Computed values

When the (110) surface plane of zinc-blende InP (#216) (6.2 Å film) is calculated with PBEsol, the calculated minimum vertical band gap is 1.036 eV. Experiment gives bulk InP (sphalerite, F-43m) a band gap of 1.35 eV (at Γ).